SCAN predicts that rhombohedral Ga1 Te2 Tl1 (#166) has a density of states within about 0.2 eV of the Fermi level of 0.221 states/eV per atom. r²SCAN+rVV10 predicts that 1T-PtTe₂ has a density of states within about 0.2 eV of the Fermi level of 0.383 states/eV per atom and a mean Fermi velocity of 5.439 10⁵ m/s. DFT-PBEsol gives cubic Hg1 Pt1 Si1 (#216) a volume of 19 Å³/atom. DFT-PBEsol predicts that TlPbBr3 (Pm-3m) (on the lattice of KPbBr3) has a bulk modulus of 21 GPa. PET-MAD-S 1.6 (machine-learned potential) predicts that tetragonal Bi1 Ca4 O1 P1 (#107) (under biaxial strain of +1% in the (100) plane, other dimensions fixed) has a lowest optical phonon at the zone centre (negative if imaginary) of 79.19 cm⁻¹. revPBE predicts that CuGaSi (P42/mmc) (remark: doubtful: it includes the strain energy of another functional's geometry) has an energy relative to the F-43m order of 9.523 meV/atom. DFT-PBEsol gives orthorhombic Co1 O5 Sr1 Y2 (#71) (under biaxial strain of +2.4% in the (001) plane) a longest distance from O to its first shell of neighbours of 2.414 Å and a strain normal to the (001) plane of -1.484 %. PBE+D3(BJ) predicts that cubic ordered AlSb₀.₂₅P₀.₇₅ (#215) has a formation energy of -0.4 eV/atom. revTPSS gives orthorhombic Ca1 Cu1 O1 S1 (#63) a density of states within about 0.2 eV of the Fermi level of 0.580 states/eV per atom. HSE06@PBE predicts that rhombohedral Ba1 O8 P2 Sr2 (#166) (under biaxial strain of +4.5% in the (0001) plane, other dimensions fixed) has a calculated smallest direct gap of 6.577 eV. optB88-vdW predicts that monoclinic Ge1 Ni1 Pt1 Si1 (#6) (at a pressure of 5 GPa) has a volume of 14 Å³/atom. DFT (LDA) predicts that orthorhombic Co1 H3 Zr1 (#63) (FM) (remark: doubtful: it includes the strain energy of another functional's geometry) has a formation energy of -0.6 eV/atom.